First-principles data

isolated neutral Be–O atom pair, lowest-energy state found, separate α and β spatial orbitals by scalar-relativistic r²SCAN -> net number of unpaired spins (0.45 Å apart) 0.00, net number of unpaired spins (0.5 Å apart) 0.00, net number of unpaired spins (0.8 Å apart) 0.00, net number of unpaired spins (0.9 Å apart) 0.00, net number of unpaired spins (1 Å apart) 0.00, net number of unpaired spins (1.1 Å apart) 0.00
isolated neutral H–He atom pair, lowest-energy state found, separate α and β spatial orbitals by scalar-relativistic r²SCAN -> net number of unpaired spins (0.6 Å apart) 1, net number of unpaired spins (0.7 Å apart) 1, net number of unpaired spins (0.8 Å apart) 1, net number of unpaired spins (0.9 Å apart) 1, net number of unpaired spins (1 Å apart) 1, net number of unpaired spins (1.1 Å apart) 1